Q: What does r2SCAN+rVV10 give for the (011) surface of C13H14Cl2N2Pb in P21/m (ending in Cl over PbH, H, C, CH, H, NCl, C2N and CH, from the bulk band edges)?
A: The E_vac − E_CBM is 3.14 eV.

Q: What does r2SCAN give for Pt3Sb in I4/mmm?
A: The enthalpy of formation is -0.19 eV per atom.

Q: What does r2SCAN with HSE06 band edges give for antisite In on the S sublattice in InSc3S6 in R3, No. 146 (site 9b at 0.01 0.31 0.1) (remark: further charges may be stable)?
A: The (3+/2+) defect level above the top of the valence band is 1.53 eV, the (3+/2+) defect level below the bottom of the conduction band is 0.87 eV, the (2+/+) defect level above the top of the valence band is 1.58 eV, the (2+/+) defect level below the bottom of the conduction band is 0.82 eV, the (+/0) defect level above the top of the valence band is 2.38 eV and the (+/0) defect level below the bottom of the conduction band is 0.03 eV.

Q: What does r2SCAN give for the (20-1) surface of Cu6Zn3Sn3Se4S8 in Cm (ending in Cu6Se4S2 over Zn3Sn3S6, from the bulk band edges)?
A: The E_vac − E_CBM is 5.36 eV.